DFT results

Task: estimate the PBEsol result for the (11-20) surface of TaNiGa [P-6m2] (10.3 Å film).
Answer: specific surface energy 2.34 J/m^2

Task: estimate the HSE06 result for the (110) face of Hf₃Au₅ [P4/mmm] (4.9 Å film) (remark: doubtful: it includes the strain energy of another functional's geometry).
Answer: specific surface energy 1.31 J/m^2

Q: What does vdW-DF-cx give for the (10-10) face of Pt₂Pd₇ [P-62m] (6.6 Å film) (remark: doubtful: it includes the strain energy of another functional's geometry)?
A: The specific surface energy is 2.03 J/m^2.

Task: estimate the HISS+SOC result for the (100) face of BaInGa₂Ge [C2] (9.7 Å film) (remark: doubtful: it includes the strain energy of another functional's geometry).
Answer: specific surface energy 0.49 J/m^2

Q: What does PBEsol give for the (100) face of tetragonal zircon bismuth vanadate [I4₁/amd] (11.0 Å film)?
A: The specific surface energy is 0.35 J/m^2.

Task: estimate the PET-OMat-S (machine-learned potential) result for the (010) face of MgMnZn₆ [Amm2] (12.4 Å film).
Answer: specific surface energy 0.84 J/m^2

Q: What does PET-MAD-S 1.6 (machine-learned potential) give for the (100) face of BaRuIrAs₂ [I-4m2] (4.1 Å film)?
A: The specific surface energy is 1.20 J/m^2.

Task: estimate the HSE06 result for the (010) face of HfNb₂IrO₈ [Cmmm] (10.2 Å film) (remark: doubtful: it includes the strain energy of another functional's geometry).
Answer: specific surface energy 0.69 J/m^2

Task: estimate the HSE06 result for the (110) face of Ir₃Rh₂ [I4/mmm] (5.7 Å film) (remark: doubtful: it includes the strain energy of another functional's geometry).
Answer: specific surface energy 3.11 J/m^2

Q: What does CHGNet 0.3.0 (machine-learned potential) give for the (010) surface of Na2UO3 [C2/m] (10.2 Å film)?
A: The specific surface energy is 0.81 J/m^2.

Task: estimate the HSE06 result for the (11-20) face of In₅N₂PAs₂ [R3m] (5.9 Å film) (remark: doubtful: it includes the strain energy of another functional's geometry).
Answer: specific surface energy 0.51 J/m^2

Task: estimate the PET-OMat-S (machine-learned potential) result for the (010) face of CuAlSSe [Cc] (3.8 Å film).
Answer: specific surface energy 0.34 J/m^2